Calculated properties

MoCl5 adsorbed on a full inhibitor layer of pyrrole (bound by pyrrole → C4H4N* + ½ H2; 4.6 per nm²), less one molecule per cell, on bare Mo(110) (1.54 nm² cell, gas at 10 Pa) was studied in transition-state theory on r2SCAN+rVV10 (remark: not checked against measurements; the inhibitors move aside, over an unknown barrier; with estimated vibrations), where its common logarithm of the fraction of sites occupied by the intact molecule at equilibrium at 400 °C, disregarding reactions equals 0.0.
Bis(ethylbenzene)molybdenum adsorbed on a full inhibitor layer of butanethiol (bound by BuSH → C4H9S* + ½ H2; 5.6 per nm²) on TiN (100), bare (at a gas pressure of 10 Pa, in a 1.78 nm² simulation cell) was studied in transition-state theory on optB88-vdW//r2SCAN+rVV10 (remark: not checked against measurements; a structure isn't fully relaxed; its electronic state is in doubt; the reference layer relaxed to a lower form; with estimated vibrations), where its common logarithm of the fraction of sites occupied by the intact molecule at equilibrium at 250 °C, disregarding reactions equals -7.6.
Within transition-state theory on optB88-vdW//r2SCAN+rVV10, RuO4 adsorbed on a full inhibitor layer of acetic acid (bound by AcOH + NH2* → C2H3O2* + NH3; 4.3 per nm²) on a-Si3N4 with 4.3 NH2/nm² and 4.3 NH/nm² (at a gas pressure of 10 Pa, in a 1.16 nm² simulation cell) (remark: not checked against measurements; one patch of a glass that a learned potential made; the slab has a lower form; with estimated vibrations) is found to have a common logarithm of the fraction of sites occupied by the intact molecule at equilibrium at 250 °C, disregarding reactions of -5.3.
Within transition-state theory on HSE06-D3(BJ)//r2SCAN+rVV10, MoCl5 adsorbed on a full inhibitor layer of iodoethane (bound by EtI + H* → C2H5* + HI; 4.5 per nm²), less one molecule per cell, on amorphous Al2O3 with 7.2 OH/nm² (at a gas pressure of 10 Pa, in a 1.11 nm² simulation cell) (remark: not checked against measurements; a better pose may have been missed; one patch of a glass that a learned potential made; the slab has a lower form; with estimated vibrations) is found to have a common logarithm of the fraction of sites occupied by the intact molecule at equilibrium at 400 °C, disregarding reactions of -7.3.
Bis(ethylcyclopentadienyl)ruthenium adsorbed on a full inhibitor layer of acetic acid (bound by AcOH + OH* → C2H3O2* + H2O; 4.5 per nm²), less one molecule per cell, on hydroxylated monoclinic ZrO2 (-111) surface with a bridging OH density of 4.5 nm⁻² (at a gas pressure of 10 Pa, in a 1.33 nm² simulation cell) was studied in transition-state theory on optB88-vdW//r2SCAN+rVV10 (remark: not checked against measurements; with estimated vibrations), where its common logarithm of the fraction of sites occupied by the intact molecule at equilibrium at 250 °C, disregarding reactions equals -2.7.
Within transition-state theory on r2SCAN+rVV10, tetrakis(ethylmethylamido)hafnium adsorbed on a full inhibitor layer of 3-hexyne (bound by hexyne → C6H9* + ½ H2; 3.4 per nm²), less one molecule per cell, on clean (110) facet of W (at a gas pressure of 10 Pa, in a 1.48 nm² simulation cell) (remark: not checked against measurements; with estimated vibrations) is found to have a common logarithm of the fraction of sites occupied by the intact molecule at equilibrium at 250 °C, disregarding reactions of -7.8.
Within transition-state theory on rev-vdW-DF2//r2SCAN+rVV10, (dimethylamino)trimethylsilane adsorbed on methyl-functionalized amorphous SiO2 (model of SiOCH) with 2.8 Si-CH3/nm² and 1.4 OH/nm² (at a gas pressure of 10 Pa, in a 1.45 nm² simulation cell) (remark: not checked against measurements; one patch of a glass that a learned potential made; the slab may have a lower form) is found to have a common logarithm of the fraction of sites occupied by the intact molecule at equilibrium at 250 °C, disregarding reactions of -7.2.
Within transition-state theory on HSE06-D3(BJ)//r2SCAN+rVV10, HfI4 adsorbed on Cu2O(100) with 5.6 bridging OH per nm² (a model of copper's native oxide) (1.43 nm² cell, gas at 10 Pa) (remark: not checked against measurements; includes a rearrangement of the surface) is found to have a common logarithm of the fraction of sites occupied by the intact molecule at equilibrium at 250 °C, disregarding reactions of 0.0.
Within transition-state theory on HSE06-D3(BJ)//r2SCAN+rVV10, HfI4 adsorbed on a full inhibitor layer of aniline (bound by aniline + OH* → C6H6N* + H2O; 4.2 per nm²) on amorphous HfO2 with 6.7 OH/nm² (at a gas pressure of 10 Pa, in a 1.19 nm² simulation cell) (remark: not checked against measurements; one patch of a glass that a learned potential made; with estimated vibrations) is found to have a common logarithm of the fraction of sites occupied by the intact molecule at equilibrium at 250 °C, disregarding reactions of -6.8.
Within transition-state theory on rev-vdW-DF2//r2SCAN+rVV10, tricarbonyl(trimethylenemethane)ruthenium adsorbed on a full inhibitor layer of CF3COOH (bound by CF3COOH → C2O2F3* + ½ H2; 6.1 per nm²) on clean (111) facet of Cu (at a gas pressure of 10 Pa, in a 1.48 nm² simulation cell) (remark: not checked against measurements; with estimated vibrations) is found to have a common logarithm of the fraction of sites occupied by the intact molecule at equilibrium at 250 °C, disregarding reactions of -12.0.
Within transition-state theory on r2SCAN+rVV10, bis(ethylcyclopentadienyl)ruthenium adsorbed on a full inhibitor layer of ethanol (bound by EtOH + OH* → C2H5O* + H2O; 4.7 per nm²) on amorphous Ta2O5 with 4.7 OH per nm² (1.27 nm² cell, gas at 10 Pa) (remark: not checked against measurements; one patch of a glass that a learned potential made; the slab has a lower form; with estimated vibrations) is found to have a common logarithm of the fraction of sites occupied by the intact molecule at equilibrium at 250 °C, disregarding reactions of -9.1.
Within transition-state theory on rev-vdW-DF2//r2SCAN+rVV10, tricarbonyl(trimethylenemethane)ruthenium adsorbed on a full inhibitor layer of butylphosphonic acid (bound by BuPO3H2 → PC4H10O3* + H*; 3.8 per nm²), less one molecule per cell, on clean TiSi2(001) with the C54 structure (at a gas pressure of 10 Pa, in a 1.57 nm² simulation cell) (remark: not checked against measurements; the slab has a lower form; with estimated vibrations) is found to have a common logarithm of the fraction of sites occupied by the intact molecule at equilibrium at 250 °C, disregarding reactions of -9.3.
HfCl4 adsorbed on a full inhibitor layer of acetylacetone (enol) (bound by Hacac → C5H7O2* + ½ H2; 2.4 per nm²), less one molecule per cell, on clean (111) facet of Pt (at a gas pressure of 10 Pa, in a 1.67 nm² simulation cell) was studied in transition-state theory on optB88-vdW//r2SCAN+rVV10 (remark: not checked against measurements; with estimated vibrations), where its common logarithm of the fraction of sites occupied by the intact molecule at equilibrium at 250 °C, disregarding reactions equals 0.0.
Within transition-state theory on rev-vdW-DF2//r2SCAN+rVV10, MoCl5 adsorbed on clean (111) facet of Rh (at a gas pressure of 10 Pa, in a 0.99 nm² simulation cell) (remark: this method missed its lab check on desorption; its electronic state is in doubt; r2SCAN+rVV10's magnetism here may be an artefact) is found to have a common logarithm of the fraction of sites occupied by the intact molecule at equilibrium at 250 °C, disregarding reactions of 0.0.
(dimethylamino)trimethylsilane adsorbed on Si(100)-2×1:Cl, with a single Cl on every dimer atom (at a gas pressure of 10 Pa, in a 1.18 nm² simulation cell) was studied in transition-state theory on r2SCAN+rVV10 (remark: not checked against measurements), where its common logarithm of the fraction of sites occupied by the intact molecule at equilibrium at 250 °C, disregarding reactions equals -9.1.
Within transition-state theory on rev-vdW-DF2//r2SCAN+rVV10, SiHCl3 adsorbed on H-terminated Si0.5Ge0.5(100)-(2×1) (one H per dimer atom) (at a gas pressure of 10 Pa, in a 1.22 nm² simulation cell) (remark: not checked against measurements; one random arrangement of the alloy) is found to have a common logarithm of the fraction of sites occupied by the intact molecule at equilibrium at 250 °C, disregarding reactions of -9.7.
Tetrakis(dimethylamido)hafnium adsorbed on a full inhibitor layer of acetic acid (bound by AcOH + OH* → C2H3O2* + H2O; 4.1 per nm²) on model native oxide of Mo: a-MoO3, 4.1 OH nm⁻² (at a gas pressure of 10 Pa, in a 1.46 nm² simulation cell) was studied in transition-state theory on r2SCAN+rVV10 (remark: not checked against measurements; a structure isn't fully relaxed; includes a rearrangement of the surface; one patch of a glass that a learned potential made; the reference layer relaxed to a lower form; with estimated vibrations), where its common logarithm of the fraction of sites occupied by the intact molecule at equilibrium at 250 °C, disregarding reactions equals -1.1.
Within transition-state theory on optB88-vdW//r2SCAN+rVV10, (cyclopentadienyl)tris(dimethylamido)hafnium adsorbed on a full inhibitor layer of butanoic acid (bound by nPrCOOH → C4H7O2* + ½ H2; 6.3 per nm²) on clean (0001) facet of Ru (at a gas pressure of 10 Pa, in a 1.57 nm² simulation cell) (remark: not checked against measurements; with estimated vibrations) is found to have a common logarithm of the fraction of sites occupied by the intact molecule at equilibrium at 250 °C, disregarding reactions of -8.3.
Within transition-state theory on r2SCAN+rVV10, HfCl4 adsorbed on a full inhibitor layer of aniline (bound by aniline + OH* → C6H6N* + H2O; 3.6 per nm²), less one molecule per cell, on wz-CoO(0001) with 5.7 bridging OH nm⁻², as a model of the native oxide on cobalt (at a gas pressure of 10 Pa, in a 1.40 nm² simulation cell) (remark: not checked against measurements; with estimated vibrations) is found to have a common logarithm of the fraction of sites occupied by the intact molecule at equilibrium at 250 °C, disregarding reactions of 0.0.